DFT results

With ωB97X-D3(BJ), we obtain for the gas-phase reaction HfCpCl3 + Si(OH)3(Si(OH)3) → Hf(Si(OH)3)Cl3 + Si(OH)3(cyclo[CHCHCHCHCH]) (second reactant: a molecular model of an oxygen vacancy, which is an Si-Si bond; surface modeled: silica) (remark: the new group bends back onto the metal, which a surface may not allow) a d(Si–C) of the new bond in the second product of 1.88 angstrom, a Mayer bond order between the newly bonded Si and C atoms in the second product of 0.95 and a Hirshfeld charge at the Si center of the second product of 0.52 e. Calculations on randomly placed Rh atoms on Ru sites in Ru (space group P63/mmc) (25.0 per 100 lattice sites, atoms at rest, averaged over directions) with r²SCAN + Kubo-Greenwood on PBEsol geometries yield a residual (zero-temperature) resistivity of 10.1 μΩ·cm and a residual electrical resistivity normalized by defect concentration of 0.40 μΩ cm per % of sites. Calculations on TS2 for Zr–O bond cleavage in Zr(OH)3-OZr(OH)3 (ZrO2 cluster model) by aqueous HF2⁻ (2 further explicit waters, etchant at 1 mol/L, a path on which the metal first binds the new group; at this point: Zr-F forms) with B3LYP-D4/C-PCM yield a Zr–O_LG distance (LG: leaving group) of 1.928 angstrom, an absolute value of the imaginary frequency of 87 cm-1, a r(Zr–F, forming) of 3.088 angstrom and an angle between the incoming and leaving groups at the reaction center of 79 °. With r²SCAN+rVV10 on rev-vdW-DF2 geometries, we obtain for an ordered monolayer of the phosphonic acid C6H2F5O3P (R-PO(OH)2 → RPO3H* + H*, R = pentafluorophenyl, H* on a surface anion) on bare (10-10)-oriented GaN surface (remark: not checked against measurements; a small difference, which magnifies errors; at one density or more, protons moved, so the layer isn't quite the equation's product) a reaction energy per additional molecule as coverage goes from 2.43 to 3.04 nm⁻² (negative if favourable) of -6.6 eV and a reaction energy per additional molecule as coverage goes from 3.04 to 4.06 nm⁻² (negative if favourable) of -2.0 eV.